Computed values

| Crystal | Symmetry | Case | Method | Remark | Result |
|---|---|---|---|---|---|
| gas-phase dissociative ionization e⁻ + InH2(OiPr) → InH(OiPr) + H⁺ + 2 e⁻ | - | - | ωB97M-V//ωB97X-D3(BJ) | not checked against measurements | minimum energy thermochemically required for the reaction at 0 K 16.42 eV |
| (CH3)3CN* → CH3C(CH2)(CH3)N* + H* on Mo(111) | - | - | harmonic transition-state theory on RPBE//rev-vdW-DF2 | - | decadic logarithm of the forward rate coefficient in s⁻¹ at 200 °C 5.5; decadic logarithm of the forward rate coefficient in s⁻¹ at 300 °C 6.7; decadic logarithm of the forward rate coefficient in s⁻¹ at 400 °C 7.6; 300 °C reverse rate constant per site at unit coverages, log10(k/s⁻¹) 5.4 |
| gold atom replacing molybdenum in a free-standing 2H-MoSe2 monolayer | - | - | dielectric-dependent range-separated hybrid r²SCAN | such values missed their lab check | E(0/−) - E_VBM 1.56 eV; E_CBM - E(0/−) 0.88 eV; CTL (0/-1) w.r.t. vacuum -4.43 eV |
| 5-atom rhodium cluster supported on monolayer SnS2 in the 1T phase | - | lowest in energy among the heaped or upright isomers | r²SCAN+rVV10 | - | shortest Rh-Rh bond length in the cluster 2.59 Å; shortest adsorbate–S(surface) distance 2.14 Å; cluster charge by Bader (QTAIM) partitioning 0.61 e; μ_spin(cluster), Hirshfeld 1.0 μB; cluster adhesion energy referenced to the unrelaxed gas-phase cluster in its supported shape (positive means bound) 10.83 eV |
| O vacancy holding two H in amorphous In-Ga-Zn oxide (In:Ga:Zn = 1:3:2) | - | avg. over sites | hybrid DFT (HSE06) | a learned potential made the glass; not checked against measurements | lowest barrier for a single H hop between metal atoms, charge state 0 0.69 eV; min. single-hop barrier (2 metal-bound H → H2, charge 0) 1.41 eV; lowest energy barrier for converting two metal-bonded hydrogen atoms into one metal-bonded hydrogen and a hydroxyl group in a single hop (charge state 0) 1.48 eV |
| amorphous WO3 with 4.1 OH/nm² (model of the native oxide on W) | - | reaction O-[C3H9Si]* + HfCl4 → O-HfCl3* + [C3H9Si]Cl at a full inhibitor layer of (dimethylamino)trimethylsilane (bound by SiMe3(NMe2) + H* → SiC3H9* + C2H7N; 2.7 per nm²), supercell area of 1.46 nm² | rev-vdW-DF2//r²SCAN+rVV10 | not checked against measurements; one patch of a glass that a learned potential made | energy change of reaction from isolated reactants to adsorbed products 0.99 eV; energy of the separated products relative to the separated reactants 0.19 eV |
| clean Ge(001)-(2×1) | - | reaction SiH2Cl2(g) → SiHCl2* + H* (dissociative adsorption; SiHCl2 goes to the P atom and H to the Ge atom) at the two atoms of one dimer (bare Ge and bare P), surface supercell of 2.56 nm² | RPBE//r²SCAN+rVV10 | not checked against measurements | E_ads of the unreacted molecule (negative = bound) 0.08 eV; reaction energy with the separated reactants as the zero of energy, to the product -0.65 eV |
| Ru | No. 194 | interstitial N-N pair, 96-site supercell, N–N distance 2.59 Å, 2 shared host neighbors, each N coordinated by 6 Ru | RPBE on rescaled r²SCAN geometries | not checked against measurements | binding energy of the complex (positive if association is favoured) -0.304 eV |
| amorphous HfO2 surface bearing 6.7 OH groups per nm² | - | reaction [C4H7O2]* + HfCp(NMe2)3 → NMe2* + [C4H7O2]Hf(C5H5)(NMe2)2* (HfCp(NMe2)3 = (cyclopentadienyl)tris(dimethylamido)hafnium) at a full inhibitor layer of butanoic acid (bound by nPrCOOH + OH* → C4H7O2* + H2O; 5.0 per nm²), less one molecule per cell,, 1.19 nm² supercell, gas pressure 10 Pa | transition-state theory on r²SCAN+rVV10 | not checked against measurements; from a constrained structure, not a true saddle; one patch of a glass that a learned potential made; with estimated vibrations | log10(ν / s⁻¹) of the reaction out of the adsorbed state at 250 °C 10.6; log10 of the first-order rate constant for reaction of the adsorbed species, in s⁻¹, at 250 °C -28.7 |
| missing oxygen atom in amorphous In-Ga oxide with an In-to-Ga atomic ratio of 1:5 | - | N = 180 atoms, sample 8, E_F − E_CBM = 0, with respect to ½O2 | hybrid DFT (HSE06) | a learned potential made the glass; not checked against measurements | formation energy E^f[X^q] of the lowest-energy site, q = +2 2.59 eV; formation energy E^f[X^q] of the lowest-energy site, q = 0 2.70 eV |
| amorphous In-Ga-Zn oxide (In:Ga:Zn = 2:1:3) | - | O atom (of a hydroxyl; neighbours In at 2.17 Å (which has 6 O), In at 2.28 Å (6 O), In at 2.46 Å (4 O); H at 1.051 Å; 1.05 Å from the defect) at interstitial H (charge -1; as a hydroxyl; nearest metals Zn at 2.4 Å, Zn at 2.5 Å, In at 2.6 Å, In at 2.6 Å and In at 2.7 Å) | LAK ΔSCF on r²SCAN geometries | a learned potential made the glass; metals trap two of the electrons, and in HSE06 such forms are almost never as stable as charge +1; includes a lasting rearrangement of the glass; without the cell's charged background, about 0.2 eV higher per unit of positive charge | O 1s BE shift vs. mean O BE of the defect-free film 0.51 eV |
| free pair of neutral krypton and cadmium atoms | - | lowest-lying state found, taken as positive with the positive pole at Cd | scalar-relativistic r²SCAN | - | μ at 0.7 Å separation -4.09 D; μ at 0.8 Å separation -3.03 D; μ at 0.9 Å separation -2.63 D; μ at 1 Å separation -2.84 D; μ at 1.1 Å separation -3.21 D; μ at 1.2 Å separation -3.60 D |
| missing oxygen atom in amorphous In-Zn oxide with an In-to-Zn atomic ratio of 1:5 | - | - | DFT (r2SCAN) | a learned potential made the glass; not checked against measurements; the RPA puts such levels lower in energy; some of its traps are shallow in r2SCAN, and may ionise in a larger cell | standard deviation over samples of the +2/0 transition level, between each charge's most stable site 0.19 eV |
| gas-phase electron–RhCl2Br collision process yielding the RhCl2⁺ fragment ion, a neutral Br atom and 2 free electrons | - | - | CCSD(T)//ωB97X-D3(BJ) | not checked against measurements; a ground state's spin is unsure | minimum energy thermochemically required for the reaction at 0 K 11.77 eV |
| splitting of the Si–N linkage of Si(NH2)3-NH2 (a molecular model of silicon nitride) by a pair of HF molecules in aqueous media | - | associative mechanism, 3 additional explicit waters, preformed etchant complex at 1 mol/L | r²SCAN-D4/SMD//B3LYP-D4 | this method missed its lab check; the change with temperature is unreliable; ωB97M-V's Si-N barriers are far below those from measured etch rates | decadic logarithm of the Eyring–Polanyi rate per bond in s⁻¹ at 80 °C with the pre-formed etchant complex at 1 mol dm⁻³ 6.7 |
| amorphous InGaZnO4 bearing 6.9 OH groups per square nanometer | - | Cl atom (bonded to Al, and to Ga of the surface) of intact adsorbed AlCl3, areal coverage of 0.86 per square nanometer | HSE06 ΔSCF on r²SCAN+rVV10 geometries | its lab check passed, but had no case like this; one small patch, and a learned potential made the glass; the surface is metastable, as it has a lower form; a bond of the surface opens | Cl 2p3/2 core-electron binding energy (CEBE) from the adsorbate-free substrate's vacuum level on a scale anchored to one measured line 204.06 eV |
| NaCl-type LuS | - | - | DFT (r2SCAN) | not checked against measurements | (ħω_p)² 54.6 eV² |
| electron-induced heterolytic cleavage SiFBrI → SiBrI⁺ + F⁻ in the gas phase | - | - | B2GP-PLYP-D3(BJ)//ωB97X-D3(BJ) | not checked against measurements | minimum energy thermochemically required for the reaction at 0 K 10.17 eV |
| the gas-phase protolysis MoH2Cp2 + CH3OH → MoH2(CH3O)Cp + CpH | - | - | ωB97M-V//ωB97X-D3(BJ) | - | Eckart tunnelling correction κ for the highest-energy TS at 100 °C 3; Eckart tunnelling correction κ for the highest-energy TS at 200 °C 1.9; Eckart tunnelling correction κ for the highest-energy TS at 300 °C 1.6; Eckart tunnelling correction κ for the highest-energy TS at 400 °C 1.4 |
| aqueous conversion of [VO(H3SiO4)(OH)(H2O)3]⁺ (distorted octahedral, singlet, ligand bound by 1 O, protonated at O ×3) to [VO(H3SiO4)(OH)(H2O)2]⁺ (square pyramidal, singlet, ligand bound by 1 O, protonated at O ×3) | - | balanced by liquid water; ligand, in any protonation state: silicate | PBE0-D3(BJ)/SMD//B3LYP-D4 with no outer waters | not checked against measurements | change in standard Gibbs free energy at 25 °C 6.5 kJ/mol |
| iron-doped Hf0.5Zr0.5O2 in the polar Pca2_1 phase, Fe on 12.5% of cation sites with compensating V_O on 3.12% of O sites | - | fully relaxed, one Hf14Zr14Fe4O62 SQS, uniform shift-across (SA) switching path through Pbcm, O passing through the cation planes | HSE06 on r²SCAN+rVV10 geometries | includes an atom's hop to another site; an electronic state is unsure | calculated E_g (at the transition state) 3.58 eV |
| Pt | No. 225 | nitrogen interstitial at a coherent twin boundary (CTB) lying on (111) | DFT (r2SCAN) | - | Bader charge on N at the most stable fault site -0.73 e; nearest-neighbour distance of N at the lowest-energy site in the fault 1.927 Å; Bader charge of N far from the fault -0.73 e; nearest-neighbor distance of N far from the fault 1.923 Å; ΔV_rel at a site remote from the fault plane 11.0 Å3 |
| magnesium and niobium co-doped GaN, hexagonal BN-like polymorph with planarity enforced, 4.17% and 2.08% of cation sites respectively | - | relaxed lattice parameters and positions (zero stress), one Ga45Mg2NbN48 SQS, no configurational averaging | DFT (PBEsol) | not checked against measurements | ΔE vs. wurtzite (B4) 409.9 meV per formula unit |
| dissociative electron attachment to gas-phase C2H3F forming CH2⁻ and CHF | - | parent molecule: fluoroethylene | B2GP-PLYP-D3(BJ)//ωB97X-D3(BJ) | not checked against measurements | minimum energy thermochemically required for the reaction at 0 K 6.41 eV |
| short-circuited Mo(110)/Hf0.5Zr0.5O2(001)/Mo(110) capacitor with a polar Pca2_1 film | - | 8 cation planes thick, ordered alloy, bcc Mo strained to fit the film, abrupt single-domain model, polarization counted from cubic fluorite, with 1/2 O added and 1/2 H added for each outermost cation at its top interface, polarized away from the top interface, planes counted from the interface that the polarization points away from | r²SCAN+rVV10 | not checked against measurements | local density of states at the Fermi energy in cation plane 7 0.0078 per eV per cation; local density of states at the Fermi energy in cation plane 8 0.16 per eV per cation |
| Ir-Al compound IrAl | No. 221 | W incorporated on the Al sublattice | PBEsol + defect scattering theory | not checked against measurements; may not be converged with the cell's size; spin-orbit coupling would change it | residual resistivity increase per at.% of defects, dilute limit 54.8 μΩ cm per at.% |
| transformation of surface-bound Mo(NH)(OH) into surface-bound Mo(H2O)N on the Mo/N-terminated (001) facet of β-phase Mo2N | - | - | r²SCAN+rVV10//rev-vdW-DF2 | the same calculation in rev-vdW-DF2 missed its lab check | activation energy from the adsorbed reactant 2.42 eV |
| hydrogen-terminated Si(001)-2×1 surface | - | reaction Si3H8(g) + H* → Si2H5* + SiH4(g) (exchange with a surface group; the molecule's Si atom gives one of its own H atoms to the leaving group, and takes the surface's) at a surface Ge atom next to Si, surface supercell of 2.36 nm² | transition-state theory on ωB97M-V//r²SCAN+rVV10 | not checked against measurements | log10 k (s⁻¹) for barrier crossing from the adsorbed state, 800 °C 4.6; log10 k (s⁻¹) for barrier crossing from the adsorbed state, 1000 °C 5.9 |
| adsorbed PF3 on Al-terminated RuAl(100) | - | - | r²SCAN+rVV10//rev-vdW-DF2 | the same calculation in rev-vdW-DF2 missed its lab check; an adsorbate has partly split; some starts fell apart, so it may be short-lived | energy of adsorption (negative = exothermic) -1.65 eV; E_form (ref. HF(g), PH3(g), H2(g)) -3.04 eV |
| amorphous Al2O3 with 7.2 OH per nm² | - | MoO2Cl2 adsorbed on a full inhibitor layer of tris(dimethylamino)(methyl)silane (bound by SiMe(NMe2)3 + H* → SiC5H15N2* + C2H7N; 1.8 per nm²), 1.11 nm² cell | r²SCAN+rVV10 | one patch of a glass that a learned potential made; the slab has a lower form | shortest O–H distance between the molecule and the surface (O in the molecule, H in the surface) 1.77 Å; d_min(Mo_molecule–N_inhibitor) 2.28 Å; Mo height of the precursor above the pristine layer's top heavy atom -1.2 Å; net Bader charge of the adsorbed molecule -0.32 e |
| h-BN | P63/mmc | Ta on B's site | DD-RSH-CAM | - | Ta–N nearest-neighbour bond length for charge +2 1.85 Å; off-center displacement of Ta (charge state +2) 1.02 Å; Ta–N nearest-neighbour bond length for charge +1 1.90 Å; off-center displacement of Ta (charge state +1) 1.12 Å; Ta–N nearest-neighbour bond length for charge 0 1.95 Å; off-center displacement of Ta (charge state 0) 1.23 Å |
| bare (110) face of tungsten | - | reaction Mo(CO)6 → Mo(CO)5* + CO* at a full inhibitor layer of butylphosphonic acid (bound by BuPO3H2 → PC4H10O3* + ½ H2; 5.4 per nm²), 1.48 nm² supercell, gas pressure 10 Pa | transition-state theory on optB88-vdW//r²SCAN+rVV10 | not checked against measurements; a structure isn't fully relaxed; an inhibitor lifts off the surface, over an unknown barrier; from a constrained structure, not a true saddle; includes a rearrangement of the surface; the final products' energy is unknown; the inhibitors move aside, over an unknown barrier; with estimated vibrations | log10(r_net / s⁻¹) per site at 150 °C, competing reactions neglected -60.2; log10(r_net / s⁻¹) per site at 250 °C, competing reactions neglected -49.2; log10(r_net / s⁻¹) per site at 350 °C, competing reactions neglected -41.7 |